Ca4Y2Al7Cr2SiO24 in #1
functional: r2SCAN+U
remark: the magnetic order is undecided
magnetic moment: 0.07 μB per atom

Ce5Hf2O12 in #12
functional: r2SCAN
remark: the magnetic order is undecided
magnetic moment: 0.00 μB per atom

ZrNb4C4 in #87
functional: r2SCAN
magnetic moment: 0.00 μB per atom

PrVGe3 in #194
functional: r2SCAN
remark: 4f moments left out
magnetic moment: 0.00 μB per atom

LiGaMo2O8 in #2
functional: r2SCAN
magnetic moment: 0.00 μB per atom

Pd2PtAg in #47
functional: rev-vdW-DF2
magnetic moment: 0.00 μB per atom

Ag2ZnSnTe3Se in Cm
functional: PBEsol
magnetic moment: 0.00 μB per atom

TiMnSn4 in #180
functional: r2SCAN
magnetic moment: 0.50 μB per atom

MgMo2O7 (magnesium dimolybdate) in #205
functional: r2SCAN+U
magnetic moment: 0.00 μB per atom

Mg2VI6 in C2/m
functional: r2SCAN+U+rVV10
remark: the magnetic order is undecided
magnetic moment: 0.33 μB per atom

Zr3GeO in Cmcm
functional: r2SCAN
magnetic moment: 0.00 μB per atom

Fe2O(SO4)2 in #12
functional: r2SCAN+U
magnetic moment: 0.00 μB per atom

TbHBr2 in #194
functional: r2SCAN
remark: 4f moments left out
magnetic moment: 0.00 μB per atom

CaLaGa2 in #38
functional: r2SCAN+rVV10
magnetic moment: 0.00 μB per atom

YCuAs2 in #129
functional: r2SCAN
magnetic moment: 0.00 μB per atom

FePtO4 in I41md
functional: r2SCAN+U
magnetic moment: 0.17 μB per atom

Nd3FeO6 in Cmc21
functional: r2SCAN+U
remark: 4f moments left out
magnetic moment: 0.50 μB per atom

SrAg2Bi2 in #129
functional: PBEsol
magnetic moment: 0.00 μB per atom

ZrTa2C3 in #164
functional: r2SCAN
magnetic moment: 0.00 μB per atom

Ga2CS in #122
functional: r2SCAN
magnetic moment: 0.00 μB per atom

RbLiO in #62
functional: r2SCAN
magnetic moment: 0.00 μB per atom

LaRh3Sb2 in #62
functional: r2SCAN
magnetic moment: 0.00 μB per atom

Mg2Zr in #12
functional: r2SCAN
magnetic moment: 0.00 μB per atom

RbSbBrF3 in #2
functional: HSE06+D3
magnetic moment: 0.00 μB per atom